DFT results

TiP-type hafnium phosphide (space group P63/mmc) | DFT-HSE06 (remark: doubtful: it includes the strain energy of another functional's geometry) | formation energy per atom: -1.44 eV atom⁻¹
BaCa2PSb (space group P4mm) | DFT-PBEsol | static k value: 14.1
Cd4ZnS4Se (space group R3m), ε_biax = +2.4% in the (0001) plane | DFT-PBEsol (remark: without LO-TO splitting) | maximum zone-center phonon frequency (no LO-TO splitting): 310 cm-1
AlB2PAs2 (space group Imm2), uniaxially strained by +2.4% along [010] | DFT-r2SCAN | a: 3.517 angstrom | length of lattice vector b: 10.81 angstrom | unit-cell parameter c: 5.055 angstrom | volumetric mass density: 3.965 g/cm3 | average nearest-neighbour interatomic distance: 2.094 angstrom | minimum first-shell distance around Al: 2.307 angstrom
rhombohedral BaBiO3 (space group R-3), +0.8% uniaxial strain along [0001] | optB88-vdW | elastic strain energy: 0.454 meV/atom | uniaxial stress (tension positive): 1.002 GPa
Pt4SiGe3 (space group Pmm2) | DFT (LDA) | mean density of states in a window of roughly ±0.2 eV centred on E_F: 0.847 states/eV per atom
BaMgSe2 (space group Cm) | DFT-r2SCAN | static k value: 15.1
In2GaAsBi2 (space group I-4m2) | PET-MAD-S 1.6 (machine-learned potential) | formation energy per atom: -0.14 eV atom⁻¹
calcium antimonide (space group P-3m1) | DFT-HSE06 | theoretical E_gap: 0.86 eV
ZnIn2SnAs4 (space group I-42m) | PET-OMat-S (machine-learned potential) | formation energy per atom: -0.20 eV atom⁻¹
Sc3Au2Sn3 (space group P-62m) | PET-OMat-S (machine-learned potential) | Voigt–Reuss–Hill shear modulus: 38.45 GPa | VRH-averaged elastic modulus E: 99.74 GPa | elastic modulus C11: 132.3 GPa | elastic modulus C12: 53.88 GPa | elastic modulus C13: 64.15 GPa | elastic modulus C33: 109.6 GPa
Mg2Sc3Cu (space group P4/mmm) | MACE-MPA-0 (machine-learned potential) | mean atomic volume: 21.5 Å³/atom
Nb5Mo3 (space group P4/mmm), ε_biax = +1% in the (100) plane | DFT-PBEsol | theoretical E_gap: 0.00 eV
Zn2Si2Bi3Sb (space group C2) | DFT-r2SCAN | formation energy per atom: 0.14 eV atom⁻¹
CoNiGaHg (space group Pmmm) | DFT-PBEsol (remark: doubtful: two programs disagree under PBEsol) | mixing energy relative to CoNiGa2 and CoNiHg2 in the P4/mmm structure: 62.31 meV/atom
Mg3ScAg4 (space group P4/mmm) | DFT-HSE06 | mean density of states in a window of roughly ±0.2 eV centred on E_F: 0.371 states/eV per atom
CsLaTe2 (space group R3m), +2.4% strain along the [11-20] axis, no transverse cell relaxation | PBEsol+D3(BJ) | theoretical smallest direct gap: 2.026 eV
Ta4V3 (space group P6/mmm) | DFT-r2SCAN | mean density of states in a window of roughly ±0.2 eV centred on E_F: 0.944 states/eV per atom
LaYZnGa (space group Imm2) | MACE-MPA-0 (machine-learned potential) | frequency of the highest optical mode at Γ in the computed cell: 122.8 cm-1
LiRhSe2 (space group R-3m) | DFT (LDA) (remark: doubtful) | CBM effective mass: 0.31 m₀
MoPdSe4 (space group P21/c) | DFT-PBEsol | mean density of states in a window of roughly ±0.4 eV centred on E_F: 0.569 states/eV per atom | Voigt–Reuss–Hill shear modulus: 55.80 GPa | VRH-averaged elastic modulus E: 144.4 GPa | frequency of the highest optical mode at Γ in the computed cell: 243.4 cm-1 | Voigt-Reuss-Hill Poisson ratio ν_VRH: 0.294 | longitudinal wave speed c_L in a polycrystal: 5.033 km s⁻¹
ZnB2O4 (space group Cccm) | DFT-r2SCAN | CBM effective mass: 0.55 m₀
SnBrI3 (space group P21) | rVV10 (remark: doubtful) | CBM effective mass: 1.04 m₀
low-cristobalite AlPO4 (space group C2221) | DFT-PBEsol | frequency of the highest optical mode at Γ in the computed cell: 1208 cm-1